First-principles data

La3SiTe2 (space group C2/c), (131) surface | r2SCAN+rVV10 | electron work function 3.1 eV
In₂Te₂S (space group Imm2, no. 44) | G0W0 with spin-orbit coupling | calculated band gap 1.9 eV
Sc-Co-Al compound Sc₂CoAl₃ (space group P6₃/mmc, no. 194) | r²SCAN | mean formation energy of a set of vacancies 2.12 eV
NiIrP6 (space group Pmmn), (110) surface | r²SCAN | E_surf 1.3 J/m2
Li17MnN6 (space group Immm) | r²SCAN | cell volume per atom 11 Å³ per atom
YHfN₂ (yttrium hafnium nitride) (space group R3̄m, no. 166), neutral nitrogen vacancy, N-rich growth conditions | r²SCAN | defect formation enthalpy ΔH_f 4.4 eV
Be₁₅In₂Ge₁₅N₃₂ (space group P1, no. 1) | r2SCANh | calculated band gap 4.3 eV
CuSeO₄ (space group P1̄, no. 2) | r2SCAN+U+rVV10 (remark: without LO-TO splitting) | highest optical phonon frequency at Γ 925 1/cm